{"compound": "scandium gallium aluminum nitride (ScGaAlN3)", "space_group": "P6_3mc, no. 186", "system": "neutral Al-site vacancy, 36-atom cell, from the pure elements", "method": "r2SCAN+D3(BJ)", "defect formation energy [eV]": 7.95}
{"compound": "AgIn4 intermetallic", "space_group": "I4/mmm, no. 139", "system": "(110) surface, 9.3 Å film", "method": "r2SCAN+D4", "remark": "doubtful: it includes the strain energy of another functional's geometry", "surface energy γ [J/m^2]": 0.54}
{"compound": "plutonium iridium silicide (PuIr2Si2)", "space_group": "P4/nmm, no. 129", "method": "optB86b-vdW+SOC", "remark": "not the ground state", "net magnetic moment μ [μB per atom]": 0.88}
{"compound": "Ge5Te6", "space_group": "C2/m, no. 12", "method": "PET-OMAD-S (machine-learned potential)", "remark": "without LO-TO splitting", "highest-frequency Γ mode without LO–TO splitting [cm^-1]": 175}
{"compound": "Pt4Ag intermetallic", "space_group": "C2/m, no. 12", "system": "(100) surface, 12.2 Å film", "method": "PET-OMat-S (machine-learned potential)", "surface energy γ [J/m^2]": 1.67}
{"compound": "calcium nickel zinc phosphide (Ca2Ni4ZnP3)", "space_group": "C222, no. 21", "system": "S incorporated on the P sublattice (5-fold site), 1 in 9", "method": "optPBE-vdW", "remark": "doubtful: it includes the strain energy of another functional's geometry", "substitution energy E_sub [eV]": -0.16}
{"compound": "Ta3Si5C8", "space_group": "Pm, no. 6", "system": "Al incorporated on the Si sublattice (site 4 of 5), 1 in 10", "method": "DFT-HSE06", "density of states within about 0.4 eV of the Fermi energy [states/eV per atom]": 0.288}
{"compound": "NbWMo intermetallic", "space_group": "C2/m, no. 12", "system": "(001) surface, 9.0 Å film", "method": "HISS+SOC", "vacuum work function [eV]": 2.99}
{"compound": "orthorhombic CaTiO3", "space_group": "Pnma", "system": "Sc substituting for Ca, 1 in 8", "method": "r2SCAN+rVV10", "remark": "doubtful: it includes the strain energy of another functional's geometry", "substitution energy E_sub [eV]": -0.08}
{"compound": "lithium scandium iridium antimonide (LiScIrSb)", "space_group": "F-43m, no. 216", "system": "(110) surface, 4.5 Å film", "method": "vdW-DF-C09", "remark": "doubtful: it includes the strain energy of another functional's geometry", "surface energy γ [J/m^2]": 1.56}
{"compound": "Al4PAsSb2", "space_group": "P3m1", "system": "Ga substituting for Al (next to 1 As and 3 Sb), 1 in 36", "method": "SevenNet-l3i5 (machine-learned potential)", "substitution energy E_sub [eV]": 0.12}
{"compound": "HfSnS4", "space_group": "C2/m", "system": "neutral S interstitial, 36-atom cell, from the pure elements", "method": "MACE-MPA-0+D3(BJ) (machine-learned potential)", "defect formation energy [eV]": 0.72}